Task: estimate the HSE result for a neutral hydrogen vacancy (V_H) in CsAlH₂ (Cmcm) (supercell size: 64 atoms).
Answer: theoretical largest energy gap near the Fermi level 1.412 eV, theoretical energy gap between occupied and unoccupied states 1.412 eV, total magnetization of the cell 1 μ_B and largest atomic spin magnetic moment 0.107 μ_B

Task: estimate the PET-OMAD-S (machine-learned potential) result for the SrCaNCl(112̄0) surface (R3m) (film 11.2 angstroms in thickness).
Answer: surface energy 0.9 J m-2

Task: estimate the GGA-PBEsol result for a thin (100)-oriented layer of HfNbAg (≈8 Å thick, Ag → Au substitution at the outermost Ag sites).
Answer: work function Φ 3.9 eV

Q: What does r²SCAN give for a two-dimensional crystal of InAlSe₃ (remark: doubtful)?
A: The conduction band minimum below the vacuum level is 5.0 eV.

Task: estimate the HSE result for the (100) surface of RuIr4 (I4/m) (9.0 Å film).
Answer: work function Φ 5.2 eV

Task: estimate the HSE result for a sheet of SnHfSe3 (P21/m) (2 layers).
Answer: conduction band minimum below the vacuum level 4.6 eV

Q: What does r²SCAN give for the (010) surface of Li2NbO3 (C2/m) (8.8 Å film)?
A: The surface energy is 1.8 J m-2.

Q: What does r²SCAN give for Hf₈NiGe₃ (P422)?
A: The crystal density is 12.54 g/cm³, the mean nearest-neighbour distance is 2.727 Å, the unit-cell edge length a is 6.548 Å, the lattice constant c is 5.266 Å, the mean bond length at the Ge site for 10-fold coordination is 2.774 Å and the mean bond length at the Ni site for 10-fold coordination is 2.746 Å.

Q: What does LDA give for the (001) surface of MoIr2 (Cmcm) (10.9 Å film)?
A: The work function Φ is 5.0 eV.

Task: estimate the r²SCAN result for RbKScSbTe₄ (P2/m).
Answer: GH 18.76 GPa, isotropic Young's modulus in the Voigt–Reuss–Hill (VRH) scheme 46.75 GPa, enthalpy of mixing ΔH_mix from the P2/m end members K₂ScSbTe₄ and Rb₂ScSbTe₄ 5.522 meV atom⁻¹, Voigt-Reuss-Hill Poisson ratio ν_VRH 0.246, polycrystalline P-wave velocity 3.438 km s⁻¹ and S-wave velocity of the polycrystalline material 1.996 km s⁻¹

Q: What does HSE give for Mg₄Cd₄Zn₈AsTe₁₅ (Cm)?
A: The theoretical largest energy gap near the Fermi level is 1.990 eV and the theoretical energy gap between occupied and unoccupied states is 0.000 eV.

Q: What does PBEsol+DMFT give for platinum substituting for nickel (Pt_Ni) (site 2 of 5) in Co₃Ni₅Cu₂ (P3m1) (Pt doping level: 20%)?
A: The largest long-lived d-shell local moment in the paramagnetic state is 1.216 μ_B and the largest instantaneous d-electron local moment is 1.751 μ_B.

Task: estimate the LDA result for neutral selenium on the germanium site (Se_Ge) (next to 4 S, 1 Se and 1 Te) in Ge₆S₃Se₂Te (Cm) (pure-element reservoirs, 36-atom supercell) (remark: doubtful: it includes the strain energy of another functional's geometry).
Answer: energy of formation 1.4 eV

Task: estimate the HISS result for the gamma-manganese(IV) oxide(001) surface (C2/m) (film 10.5 angstroms in thickness) (remark: not the ground state).
Answer: largest atomic spin magnetic moment 2.802 μ_B

Task: estimate the MACE-MPA-0 (machine-learned potential) result for Pd₄Te (P4̄2₁c).
Answer: GH 26.66 GPa, isotropic Young's modulus in the Voigt–Reuss–Hill (VRH) scheme 74.77 GPa, elastic stiffness c11 161.9 GPa, elastic stiffness c12 114.2 GPa, elastic stiffness c13 115.4 GPa and elastic stiffness c33 139.3 GPa

Q: What does HSE give for the CsRbTe₃(110) surface (Cmc2₁) (film 6.8 angstroms in thickness)?
A: The surface energy is 0.1 J m-2.